Q: What does r²SCAN give for an O atom (bonded to 1 In, 2 Ga and 1 Zn; 3.23 Å from the defect) at an O vacancy (charge +2; the missing O was bonded to 3 In and 1 Ga; nearest metals Ga at 2.1 Å, In at 2.3 Å, In at 2.4 Å, In at 2.5 Å and Zn at 3.1 Å) in amorphous InGaZnO4 (remark: not checked against measurements; a learned potential made the glass; includes a lasting rearrangement of the glass; without the cell's charged background, about 0.2 eV higher per unit of positive charge; with the core hole its sign may differ)?
A: The O 1s XPS binding energy shift (initial-state approximation) referenced to the mean of all O sites in the defect-free film is 0.47 eV and the initial-state oxygen 1s core-electron binding energy minus that of the same atom without the defect is -0.01 eV.